Compound & Symmetry & Case & Method & Remark & Result \\
\hline
the aqueous cleavage of the Si-O bond of Si(OH)2F-OSiH3 (a cluster model of SiO2) by F⁻ & - & 2 further explicit waters, etchant at 1 mol/L, associative path & PBE0-D3(BJ)/SMD//B3LYP-D4 & this method missed its lab check & ΔG of the reactant complex vs. separated reactants (25 °C) -7.4 kJ/mol; Gibbs free energy change at 25 °C from the separated reactants to transition state 1 (Si-F bond-forming step) 9.7 kJ/mol; free energy of the adduct intermediate relative to the isolated reactants at 25 °C -8.6 kJ/mol; G(TS2) − G(separated reactants) for the Si–O bond-breaking step at 25 °C 40.2 kJ/mol; ΔG(separated reactants → product complex) at 25 °C 0.9 kJ/mol \\
4H-silicon carbide & #186 & C_Si–Sc_Si center, 4H polytype, charge 0, spin 1/2, on the hexagonal site of Si and the quasi-cubic site of Si, about Cs symmetry, nucleus: C with 4 Si at 1.88 to 1.89 Å, 2.93 Å from the atom with the most spin & DD-PBE0 on HSE06 geometries & - & carbon-13 contact hyperfine coupling 12.2 MHz; dipolar ¹³C hyperfine coupling constant T (A∥ = a_iso + 2T) 4.20 MHz; Voronoi spin population of the atom 0.038 electrons \\
Si(OH)3-Ge(GeH3)3 + H2O2 reaction in water (Si–Ge bond oxidation, cluster model of SiGe) & - & stepwise oxidative pathway, 1 M etchant, 3 added explicit waters & ωB97M-V/SMD//B3LYP-D4 & this method missed its lab check & electronic energy of the reactant complex relative to the isolated reactants -50.3 kJ/mol; electronic energy ΔE of transition state 1 (hydrogen transfer and Si–O bond formation) referenced to the free reactants 3.1 kJ/mol; electronic energy ΔE of the addition intermediate referenced to the free reactants 0.6 kJ/mol; SCF energy of TS2 relative to the separated reactants, Ge-O bond making, Si-Ge and O-O bond rupture with H transfer 17.7 kJ/mol; electronic energy ΔE of the product complex referenced to the free reactants -510.0 kJ/mol \\
isolated S adatom on clean β-Si3N4(0001) & - & - & rev-vdW-DF2 & the same calculation in r2SCAN+rVV10 missed its lab check on barriers; a lower site may have been missed; the adatom is metastable, as it's lower once it enters or rearranges the surface; it may sink or react before it hops; the surface is metastable, as it has a lower form & surface migration energy by the hopping mechanism, easiest direction 1.409 eV \\
C-site B complexed with H in the vicinity of the interface between SiO2 and basal-plane 4H-SiC & - & at a depth of 1.3 Å in 4H-SiC, measured from interface 1 between its Si face (0001) and SiO2 & HISS & one site in one model; its depth differs with its charge; not checked against measurements & E_b(H) at constant q = 0 (vs. free H atom, E_b > 0 means bound) 3.40 eV; E_bind relative to an isolated H atom (Fermi energy at the 4H-SiC VBM, positive for exothermic binding) 3.71 eV; energy released on binding a free H atom with the Fermi level in the middle of the 4H-SiC band gap 2.47 eV; energy released on binding a free H atom with the Fermi level at the bottom of the 4H-SiC conduction band 0.64 eV \\
single Co interstitial in amorphous SiOₓ, x = 1.5 & - & charge state q = +1, electron chemical potential at midgap, average over the cells' most stable sites & r2SCAN+rVV10 on r2SCAN geometries & not checked against measurements; the glass is a bond-switching model & E_sol (ref. bulk Co) 2.67 eV; E_sol vs. isolated Co atom -2.22 eV \\
BiSbTe3 & #10 & C_Sb defect, atomically ordered alloy, each species in equilibrium with its pure elemental phase & r2SCAN+rVV10 with HSE06 band edges & an unsure finite-size correction; not checked against measurements & formation energy with the Fermi level at midgap 4.41 eV; defect charge state q (E_F at midgap) 0.00 e \\
SiH2I2(ads) → SiHI2(ads) + H(ads) on Si-terminated tetragonal MoSi2(112), C6H6-precovered at 1.8 nm⁻² & - & slab area 1.65 × 10⁻¹⁴ cm² per cell & harmonic transition-state theory on r2SCAN+rVV10//rev-vdW-DF2 & the same calculation in rev-vdW-DF2 missed its lab check on clean surfaces' barriers; an adsorbed state may be short-lived & log10 of the reverse reaction rate per site in s⁻¹ at unit coverages and 300 °C 1.5 \\
reaction Ti(N(CH3)2)2Cl2* → Ti(CH3NCH2)(N(CH3)2)Cl2* + H* on Al-terminated Al3Ti(110) precovered with 17.1 H per nm² & - & slab area 1.4 × 10⁻¹⁴ cm² per cell & harmonic transition-state theory on rev-vdW-DF2 & this method missed its lab check on clean surfaces' barriers; the layer rearranges into a higher form than its reference, and a lower one may exist; the barrier may be far too high, as the path may not begin at the reactant's lowest pose; the search may have missed a lower arrangement of the layer; the barrier may be too low, as DFT didn't follow the whole path; may be too fast, as any rise to the separated fragments isn't counted & base-10 logarithm of the forward reaction rate constant in s⁻¹ at 200 °C 0.5; base-10 logarithm of the forward reaction rate constant in s⁻¹ at 300 °C 2.6; base-10 logarithm of the forward reaction rate constant in s⁻¹ at 400 °C 4.1 \\
antipolar orthorhombic (Pbca) Hf0.5Zr0.5O2 with Ba on 3.12% of the cation sites and compensating vacancies on 1.56% of the O sites & - & clamped to the polar phase's (111) plane at +1% biaxial strain, in its own lowest orientation, one quasi-random Zr16Hf15BaO63 cell & r2SCAN+rVV10 & - & effective number of nearest neighbors of Ba 7.4; d_mean(Ba), bond length 2.632 Å; effective number of nearest neighbors of Hf 6.7; d_mean(Hf), bond length 2.137 Å; effective number of nearest neighbors of Zr 6.6; d_mean(Zr), bond length 2.154 Å \\
clean rutile TiO2(110) slab & - & ordered monolayer of the carboxylic acid C12H22O2 (R-COOH → RCOO* + H*, R = undec-10-enyl, H* on a surface anion), 3.49 molecules/nm², 2 per cell & rev-vdW-DF2 & not checked against measurements; sensitive to the slab's thickness; protons moved, so the layer isn't quite the equation's product & reaction energy per molecule relative to the uncoated surface and gas-phase molecules (negative = favorable) -2.38 eV; grafting energy per unit area from the vapour onto the ungrafted surface (negative = favourable) -8.3 eV/nm² \\
isolated Ta adatom at the B-type step (triangular microfacet) on Hf(0001) & - & - & transition-state theory on RPBE with PBEsol's prefactor & the same calculation in r2SCAN+rVV10 missed its lab check on barriers; the adatom is metastable, as it's lower once it enters or rearranges the surface & jump rate per path parallel to the step at its foot, 25 °C 1.1e+10 s⁻¹; jump rate per path parallel to the step at its foot, 100 °C 3.1e+10 s⁻¹ \\
polar Pca2₁ HfO2 with cation-site La and anion-site H fractions of 3.12% and 1.56% respectively & - & fully relaxed at zero stress, one Hf31LaO63H special quasirandom structure, uniform switching path that exchanges the polar and spacer layers & DFT-r2SCAN & not checked against measurements; another path to the same state is lower & polarisation switching barrier 65.0 meV per formula unit \\
nitrogen substituting for oxygen together with added hydrogen near the amorphous SiO2/amorphous InGaZnO4 interface & - & a-InGaZnO4 side of interface 1, d = 3.0 Å & HISS & one site in one model; includes a wider rearrangement of the stack; an unsure charge correction; the passivant doesn't stay bonded at the defect; not checked against measurements & reaction energy for defect passivation using H2 molecules as source or sink of atoms, Fermi level at the middle of the amorphous InGaZnO4 band gap (exothermic negative) -2.14 eV \\
quartz (silica) & #154 & Al_Si–Zr_Si center, defect charge 0, C1 point symmetry & PBEsol at r2SCAN's lattice & - & average Al–O bond length over 3 bonds to the defect Al 1.735 Å \\
Ga2O3 (gallium oxide) & #167 & corundum structure, uniaxial tension along [10-10], all other stress components relaxed & DFT-r2SCAN & - & initial modulus of elasticity 300 GPa \\